crystal	space group	theory	remark	highest zone-center phonon frequency [cm⁻¹]
rhombohedral Mg₂Co₃Ga	#166	HSE06 hybrid DFT	doubtful; without LO-TO splitting	325
rhombohedral BaCa₃Rh₆Cu₂	#160	MACE-MPA-0 (machine-learned potential)	without LO-TO splitting	216
rhombohedral IrNi₂Si₄	#166	MACE-MPA-0 (machine-learned potential)	without LO-TO splitting	354
orthorhombic RhPtCuAl₃	#25	PET-OMat-S (machine-learned potential)	without LO-TO splitting	383
rhombohedral YZn₂SbO₆	#146	DFT (PBEsol)	without LO-TO splitting	689
orthorhombic Ge₅S₃Te₂	#71	DFT-LDA	without LO-TO splitting	227
tetragonal V₂Ir	#139	DFT-LDA	without LO-TO splitting	364
orthorhombic Mn₃PtPdNi₇	#47	SevenNet-l3i5 (machine-learned potential)	without LO-TO splitting	273